DFT results

We ran r2SCAN on half-Heusler YPdSb (F-43m) and found that its total magnetic moment per atom is 0.00 μ_B/atom.

We ran r2SCAN+rVV10 on MoCl3 (Pmmn) and found that its total magnetic moment per atom is 0.50 μ_B/atom.

When VTaB2 (Amm2) is calculated with r2SCAN, the total magnetic moment per atom is 0.00 μ_B/atom.

We ran PBE on HfPtGd2O4 (P4/mmm) and found that its total magnetic moment per atom is 0.00 μ_B/atom.

When TiZnCu2S4 (I-42m) is calculated with r2SCAN, the total magnetic moment per atom is 0.00 μ_B/atom.

We ran r2SCAN on HfGeS (P4/nmm) and found that its total magnetic moment per atom is 0.00 μ_B/atom.

We ran r2SCAN+U on FeRbF4 (P4/mbm) and found that its total magnetic moment per atom is 0.00 μ_B/atom.

When BaAg2NaTe4 (I4mm) is calculated with r2SCAN+rVV10, the total magnetic moment per atom is 0.00 μ_B/atom.

We ran r2SCAN on HfFe2P (I4/mmm) and found that its total magnetic moment per atom is 0.00 μ_B/atom.

When Hf3SrO4N2 (P1) is calculated with r2SCAN, the total magnetic moment per atom is 0.00 μ_B/atom.

We ran PBE on MnBe2N2 (C2/c) and found that its total magnetic moment per atom is 0.00 μ_B/atom.

When MnLi5O4 (Aea2) is calculated with r2SCAN (remark: the magnetic order is undecided), the total magnetic moment per atom is 0.40 μ_B/atom.

We ran r2SCAN+U+rVV10 on Pb8FeSi6O21 (C2/c) (remark: the magnetic order is undecided) and found that its total magnetic moment per atom is 0.11 μ_B/atom.

We ran PBE on NpPdSn (P-62m) and found that its total magnetic moment per atom is 1.35 μ_B/atom.

We ran r2SCAN+U on VLiK2F6 (Fm-3m) (remark: the magnetic order is undecided) and found that its total magnetic moment per atom is 0.20 μ_B/atom.

We ran r2SCAN on GaTaTiC (R3m) and found that its total magnetic moment per atom is 0.00 μ_B/atom.